Calculated properties

## 5-layer stack of WSe2 in AbA BcB CaC AcA BaB stacking, bottom-up stacking notation, uppercase anions
optB86b-vdW results
remark: not checked against measurements
Ev vs. top-surface vacuum level: -5.017 eV
vacuum-aligned CBM (top-side vacuum reference): -3.947 eV

## a 5-layer stack of BN in Ab Ca Bc Ca Ac stacking, sites lettered from the bottom, anions in capitals
r²SCAN+rVV10 results
remark: not checked against measurements
E_VBM relative to the top-surface vacuum level, at k = Γ + 0.98(K − Γ): -6.019 eV
layer-resolved VBM weight (layer 1, numbered bottom to top): 0.00 %
layer-resolved VBM weight (layer 2, numbered bottom to top): 3 %
layer-resolved VBM weight (layer 3, numbered bottom to top): 94 %
layer-resolved VBM weight (layer 4, numbered bottom to top): 3 %
layer-resolved VBM weight (layer 5, numbered bottom to top): 0.00 %

## NbOI2-structured monolayer NbOBr2, εxx = εyy = +1%, geometry optimized from a polar structure
DFT-LDA results
remark: not checked against measurements
Ev vs. top-surface vacuum level: -5.812 eV
vacuum-aligned CBM (top-side vacuum reference): -5.099 eV

## a 3-layer stack of MoS2 in AbA BcB CbC stacking, sites lettered from the bottom, anions in capitals
optB86b-vdW results
remark: not checked against measurements
Ev vs. top-surface vacuum level: -5.587 eV
vacuum-aligned CBM (top-side vacuum reference): -4.486 eV

## SnS-structured monolayer SnTe, εxx = εyy = +4%, geometry optimized from a polar structure
DFT-LDA results
remark: not checked against measurements
Ev vs. top-surface vacuum level: -4.646 eV
vacuum-aligned CBM (top-side vacuum reference): -3.819 eV

## R-stacked bilayer of trigonal prismatic WS2 with the top-layer anions directly above the bottom-layer metal atoms, -1% equibiaxial strain, bottom-up stacking notation, uppercase anions
DFT-LDA results
remark: not checked against measurements
Ev vs. top-surface vacuum level: -5.619 eV
vacuum-aligned CBM (top-side vacuum reference): -4.219 eV

## 4-layer stack of InSe in AbbA BaaB AbbA BaaB stacking, bottom-up stacking notation, uppercase anions
r²SCAN+rVV10 results
remark: not checked against measurements
E_VBM relative to the top-surface vacuum level, at k = Γ + 0.11(K − Γ): -5.748 eV
layer-resolved VBM weight (layer 1, numbered bottom to top): 15 %
layer-resolved VBM weight (layer 2, numbered bottom to top): 35 %
layer-resolved VBM weight (layer 3, numbered bottom to top): 35 %
layer-resolved VBM weight (layer 4, numbered bottom to top): 15 %
conduction band edge at Γ with respect to the vacuum level above the slab: -4.545 eV

## a parallel bilayer of ZrSe2 in AbC BcA stacking, sites lettered from the bottom, anions in capitals
DFT-LDA results
remark: not checked against measurements; rough, as the gap is nearly or fully closed
Ev vs. top-surface vacuum level: -5.618 eV
vacuum-aligned CBM (top-side vacuum reference): -5.547 eV